Computed values

Ge2 O6 Si1 Zr1 [Amm2, no. 38]; DFT (r2SCAN); crystallographic density Dx: 4.699 g cm⁻³; mean distance to the closest neighbouring atom: 1.808 Å; unit-cell parameter a: 7.051 Å; b lattice parameter: 5.688 Å; cell parameter along the c axis: 6.353 Å; average of the 4 shortest interatomic distances from the Si site: 1.645 Å
Hg2SbBr [R3m]; PBE+D3(BJ); crystallographic density Dx: 7.036 g cm⁻³; mean distance to the closest neighbouring atom: 2.805 Å; unit-cell parameter a: 4.762 Å; cell parameter along the c axis: 21.73 Å; average of the 4 shortest interatomic distances from the Sb site: 2.744 Å
B1 P2 Sc1 [Amm2, no. 38]; DFT (PBEsol); crystallographic density Dx: 3.161 g cm⁻³; mean distance to the closest neighbouring atom: 2.039 Å; unit-cell parameter a: 16.96 Å; b lattice parameter: 5.418 Å; cell parameter along the c axis: 5.381 Å; avg. 1NN shell distance (P site): 1.906 Å
In1 S3 Sc1 [P63/mmc, no. 194]; DFT (PBE); crystallographic density Dx: 3.611 g cm⁻³; mean distance to the closest neighbouring atom: 2.555 Å; unit-cell parameter a: 4.158 Å; cell parameter along the c axis: 15.72 Å; avg. 1NN shell distance (S site): 2.623 Å
titanium ditelluride (TiTe2) [Fd-3m, no. 227]; DFT (PBEsol); crystallographic density Dx: 6.393 g cm⁻³; mean distance to the closest neighbouring atom: 2.748 Å; unit-cell parameter a: 10.80 Å; average of the 6 shortest interatomic distances from the Ti site: 2.748 Å [expt.: TiTe2 (hexagonal, P-3m1): density = 6.34 g/cm³]
MnFe2Pt2Co7 [Pmm2]; DFT (PBE); crystallographic density Dx: 11.04 g cm⁻³; mean distance to the closest neighbouring atom: 2.513 Å; unit-cell parameter a: 3.673 Å; b lattice parameter: 3.696 Å; cell parameter along the c axis: 10.75 Å; average of the 12 shortest interatomic distances from the Co site: 2.561 Å
Ta3 V1 [Cmmm, no. 65]; DFT (PBE); crystallographic density Dx: 14.33 g cm⁻³; mean distance to the closest neighbouring atom: 2.719 Å; unit-cell parameter a: 3.280 Å; b lattice parameter: 4.646 Å; cell parameter along the c axis: 9.031 Å; average of the 8 shortest interatomic distances from the V site: 2.760 Å
Al1 As1 B1 Sb1 [P3m1, no. 156]; DFT (PBEsol); crystallographic density Dx: 4.774 g cm⁻³; mean distance to the closest neighbouring atom: 2.309 Å; unit-cell parameter a: 3.757 Å; cell parameter along the c axis: 6.671 Å; average of the 4 shortest interatomic distances from the B site: 2.257 Å